| compound | space group | system | method | remark | result |
|---|---|---|---|---|---|
| AlH2(Me-amd) adsorbed on Al/Cu-terminated θ-CuAl2(101) | - | Me-amd: N,N'-dimethylacetamidinate | rev-vdW-DF2 | - | shortest adsorbate-to-substrate Al–Cu bond distance 2.46 Å; d_min(Al_ads-Al_surf) 3.07 Å; shortest adsorbate-to-substrate N–Al bond distance 1.97 Å; shortest adsorbate-to-substrate H–Al bond distance 1.75 Å; intramolecular Al–N bond length of the adsorbed species 1.95 Å; length of the longest C-N bond within the adsorbed species 1.47 Å |
| porous low-k organosilicate glass (SiCOH) with two methyl groups per three Si atoms (simulated as Si27C18O45H54) | - | reaction Si-O + CH3OH → Si-OCH3 + H-O of one molecule with one Si-O bond, attack on Si bonded to 4 O, cleaving one typical 1.61 Å bond to O that bridges 2 Si at 143° | r²SCAN+rVV10 | this method missed its lab check on reaction energies; the glass is a bond-switching model | Δ_rG at 25 °C and gas partial pressures of 1 bar each 0.63 eV; Δ_rG at 400 °C and gas partial pressures of 1 bar each 1.26 eV; Δ_rG at 900 °C and gas partial pressures of 1 bar each 2.04 eV |
| wurtzite AlN | - | molybdenum substitutional on aluminum (MoAl), charge +2, spin 1/2, about Cs symmetry, nucleus: Al with 4 N at 1.86 to 1.94 Å, 3.21 Å from the atom with the most spin, mean of 2 alike | hybrid DFT (HSE06) | the isotropic part lacks core polarization | smallest-magnitude principal value of the ²⁷Al hyperfine tensor 15.9 MHz; intermediate-magnitude principal component of A(²⁷Al) 16.4 MHz; aluminum-27 A-tensor principal value with the largest magnitude 21.8 MHz |
| the reaction SiHI2* → SiI2* + H* on Si-terminated Mo3Si(110) precovered with 4.4 Cl per nm² | - | 1.35 nm² cell | RPBE//rev-vdW-DF2 | the layer rearranges into a higher form than its reference, and a lower one may exist | barrier height from the adsorbed reactant to the transition state 0.25 eV |
| aqueous cleavage of the Ti-N bond of Ti(NH2)3-NHTi(NH2)3 (a cluster model of a nitrogen-rich nitride of Ti) by H2O2 (keeping its O-O bond) | - | explicit solvation by 3 further H2O, 1 mol dm⁻³ etchant, mechanism in which the metal first coordinates the new ligand | ωB97M-V/SMD//B3LYP-D4 | this method missed its lab check; includes the metal's uptake of water; the metal may hold too few waters; forms with a further bridge, which can be much lower, were left out | G(TS4) − G(separated reactants) for Ti-N cleavage at 25 °C -437.8 kJ/mol |
| decomposition of SiI3OC(CH3)(CHC(CH3)(O))* into SiI2OC(CH3)(CHC(CH3)(O))* and I* on the Ni/Si termination of NiSi(010) (b < a < c axis convention) | - | - | RPBE//rev-vdW-DF2 | the barrier may be too low, as DFT didn't follow the whole path; it probably has a faster way to split; may include a sideways shift of the top layer, which this method favours | E_TS relative to the gas-phase reactant 0.00 eV |
| aqueous reaction Si(NH2)F2-NHSiH3 + HF + H3PO4 (Si–N cleavage, silicon nitride cluster model) | - | associative mechanism, 3 additional explicit waters, preformed etchant complex at 1 mol/L | ωB97M-V/C-PCM//B3LYP-D4 | this method missed its lab check; no saddle was found, so a constrained structure stands in for it; in ωB97M-V/SMD it lies below a neighboring minimum, so is no barrier from that side | G(TS4) − G(separated reactants) for Si-O cleavage at 25 °C -13.8 kJ/mol |
| oxygen interstitial (O_i) in the vicinity of the monolayer MoS2/a-HfO2 interface | - | interface 1, depth 5.5 Å into a-HfO2, CN(Hf) = 1 and CN(O) = 1 for charge +1, CN(Hf) = 3 for charge -2 | r²SCAN+rVV10 | one site in one model; the glass itself may hold the carrier; includes a wider rearrangement of the stack; the defect moves or rebonds away from this site; its depth differs with its charge; the same calculation in HSE06 missed its lab check | trap level E_t(0/-2) measured from E_V of the MoS2 monolayer 0.67 eV |
| isolated Ni adatom at the B-type step (triangular microfacet) on Cu(111) | - | - | transition-state theory on r²SCAN+rVV10 | this method missed its lab check on barriers | hop-over (roll-over) step-descent rate per path at 25 °C 470 s⁻¹; hop-over (roll-over) step-descent rate per path at 100 °C 42000 s⁻¹; hop-over (roll-over) step-descent rate per path at 250 °C 7e+06 s⁻¹; hop-over (roll-over) step-descent rate per path at 400 °C 1.2e+08 s⁻¹ |
| interstitial O near the interface of amorphous HfO2 on amorphous InGaZnO4 | - | 5.9 Å into the amorphous InGaZnO4 from interface 2, bonded to 1 In + 1 O + 1 Zn at charge 0, bonded to 1 Ga + 1 In + 1 Zn at charge -2, Fermi level at the VBM of amorphous InGaZnO4, against O2 molecules | DFT (r2SCAN) | one site in one model; not checked against measurements | defect formation energy in charge state 0 0.81 eV |
| aqueous oxidation of the Si-P bond of Si(OH)3-PH2 (a cluster model of phosphorus-doped silicon) by peracetic acid | - | 3 extra explicit H2O, [etchant] = 1 M, multistep oxidation pathway | r²SCAN-D4/SMD//B3LYP-D4 | this method missed its lab check; in ωB97M-V/SMD it lies below a neighboring minimum, so is no barrier from that side | Gibbs free energy at 25 °C of the 3rd activated complex (Si-P bond scission plus 4 hydrogen transfers) minus that of the isolated reactants -308.1 kJ/mol |
| amorphous multicomponent oxide with In, Ga and Zn cations in a mole ratio of 5:1:3 | - | O atom (bonded to 2 In and 2 Zn at 2.11 to 2.21 Å), pristine, quenched model 5 | DFT (r2SCAN) | such values missed their lab check; a learned potential made the glass | ¹⁷O quadrupole coupling constant (C_Q) 3.96 MHz; EFG asymmetry parameter η 0.25 |
| amorphous In-Ga-Zn oxide (In:Ga:Zn = 5:1:6) | - | O atom (bonded to 2 In and 1 Zn; 2.97 Å from the defect) at an O vacancy (charge +2; the missing O was bonded to 2 In and 2 Zn; nearest metals Zn at 2.1 Å, In at 2.2 Å, In at 2.3 Å, Zn at 2.4 Å and Zn at 3.2 Å) | HSE06 on r²SCAN geometries | such values missed their lab check; a learned potential made the glass | ¹⁷O quadrupole coupling constant (C_Q) 5.06 MHz |
| amorphous HfO2 on amorphous Al2O3 | - | O vacancy with added F (charge +1; 0.1 Å into the amorphous Al2O3 from the interface; nearest its centre are F at 0.0 Å, Al at 1.9 Å and Hf at 2.1 Å) in a stack | PBEsol on HSE06 geometries | atoms' shifts narrowly missed their lab check; one small model of the interface; includes a wider rearrangement of the stack; atoms move off their sites | initial-state Al 2p binding energy shift due to the defect, for a single atom 1.9 Å from the defect centre 0.19 eV; initial-state Hf 4f binding energy shift due to the defect, for a single atom 2.1 Å from the defect centre 0.33 eV; defect-induced initial-state O 1s binding-energy shift for one atom 2.5 Å from the defect center (lower-valued of 2 site types at that distance) 0.12 eV; defect-induced O 1s core-level binding energy shift (initial-state approximation, single atom at 2.5 Å from the defect centre, higher-valued of 2 groups there) 0.25 eV; initial-state O 1s binding energy shift due to the defect, for a single atom 2.6 Å from the defect centre 0.04 eV; mean defect-induced chemical shift of the oxygen 1s binding energy (initial state, 2 atoms at 2.7 Å from the defect centre) 0.13 eV |
| rhombohedral TiBaO3 | R3m | lithium interstitial (Li_i), chemical potentials referenced to the elemental phases | r²SCAN with HSE06 band edges | a lower state may be missing; not checked against measurements | formation energy ΔE_f with the Fermi level at the center of the bandgap -0.57 eV; most stable charge state with the Fermi level at midgap 1 e |
| substitution step from [Ti(OH)4(H2O)2] + NH3 to [Ti(NH3)(OH)4(H2O)] + H2O in water | - | - | LC-ωPBE-D3(BJ)/SMD//B3LYP-D4 with no outer waters | not checked against measurements, and ωB97M-V/SMD's mean absolute error on binding constants is 9.3 log units | logarithm of the equilibrium constant (log_10 K) at 25 °C 3.8 |